Simulation summary

r2SCAN meta-GGA predicts that Mg2ZnIn in P4/mmm has an unscreened Drude plasma energy of 9.57 eV, a minimum principal-axis bare plasma energy ħω_p,min of 9.34 eV, an energy of the lowest-lying plasmon of 11.57 eV, a negative of the ratio of the real to the imaginary part of the permittivity at 633 nm of 0.90, a solar absorptance of an opaque sample of 14 % and a luminous transmittance of a 10 nm thick film of 15 %.